crystal, system, method, Hirshfeld charge on the Cu atom [e], Hirshfeld charge on the acetylacetonato ligand [e], Hirshfeld charge on the trimethylphosphine ligand [e]
gaseous Cu(acac)(PMe3), name: (acetylacetonato)(trimethylphosphine)copper, ωB97X-D3(BJ), 0.29, -0.48, 0.20